Computed values

amorphous HfO2 with a surface OH concentration of 6.7 per nm², reaction O-H* + Ta(NtBu)(NEt2)3 → O-Ta(NtBu)(NEt2)2* + HNEt2 (first ligand exchange), 1.19 nm² cell by rev-vdW-DF2//r2SCAN+rVV10 (remark: r2SCAN+rVV10 missed its lab check on barriers; a barrierless path may exist; crowded by its periodic images; one patch of a glass that a learned potential made) -> forward reaction barrier from the adsorbed state 0.02 eV, ΔE_TS with reactants at infinite separation as reference -1.31 eV
amorphous SiO2 with a surface OH density of 4.1 nm⁻², N atom (in C2H6NZr; bonded to 2 C and Zr) of the adsorbed product of the step O-H* + (O)2Zr(NMe2)2* → (O)3Zr(NMe2)* + HNMe2 (earlier: Zr(NMe2)4 binds at O-H and loses NMe2 as HNMe2, then the grafted group loses NMe2 as HNMe2 to another O-H), coverage 0.69 per nm² by r2SCAN ΔSCF on r2SCAN+rVV10 geometries (remark: not checked against measurements; one small patch, and a learned potential made the glass; the surface is metastable, as it has a lower form; the product may have lower forms) -> N 1s XPS chemical shift referenced to nitrogen bonded to 2 C and Zr in gaseous tetrakis(dimethylamido)zirconium(IV) 1.06 eV, initial-state effect on the N 1s XPS shift from N bound to 2 C and Zr in the free Zr(NMe2)4 molecule 1.55 eV, final-state (screening) part of the N 1s shift relative to N bonded to 2 C and Zr in gaseous Zr(NMe2)4 -0.49 eV